Calculated properties

CH3CH(CH3)O* on Al-terminated Al3Ti(110) by rev-vdW-DF2 (remark: this method missed its lab check) -> E_form (ref. CH4(g), H2O(g), H2(g)) 0.57 eV
amorphous HfO2 with 6.7 OH per nm², reaction O-H* + SiMe2(NMe2)2 → O-SiMe2(NMe2)* + HNMe2 (SiMe2(NMe2)2 = bis(dimethylamino)dimethylsilane), 1.19 nm² cell, gas at 10 Pa by transition-state theory on HSE06-D3(BJ)//r2SCAN+rVV10 (remark: r2SCAN+rVV10 missed its lab check on sticking probabilities; one patch of a glass that a learned potential made) -> Arrhenius activation energy for reaction from the adsorbed state (250 °C) 0.78 eV, log10 of the rate constant from the adsorbed state in s⁻¹ at 250 °C 3.4, log k_b (base 10, backward reaction, s⁻¹) at 250 °C 2.2, base-10 logarithm of the reactive sticking coefficient, 250 °C -4.7
SiH3(NMe2) adsorbed on bare Si(100), with buckled dimers (p(2×2)), coverage 0.85 per nm², intact by r2SCAN+rVV10 (remark: at best metastable, as a reacted form is lower in r2SCAN+rVV10) -> shortest N(adsorbate)-Si(surface) bond length 1.94 Å, largest change in d(Si–N) from the free to the adsorbed molecule 0.160 Å, largest change in d(C–N) from the free to the adsorbed molecule 0.040 Å, largest change in d(Si–H) from the free to the adsorbed molecule -0.016 Å
combined attack of HF and H3O⁺ on a ZrF3-OZr(OH)3 cluster representing ZrO2 with Zr–O bond rupture in aqueous medium, 3 further explicit waters, etchant at 1 mol/L, its parts already together, an alternative to the lowest path found, a path on which the metal first binds the new group by PBE0-D3(BJ)/SMD//B3LYP-D4 (remark: this method missed its lab check; the metal has fewer neighbors than in many solids, so may react far more easily than its film; the metal may hold too few waters; ωB97M-V's barriers on metals are below measured ones; forms with a further bridge, which can be much lower, were left out) -> effective activation Gibbs energy at 25 °C (maximum rise above the lowest preceding minimum, reactants included) 51.9 kJ/mol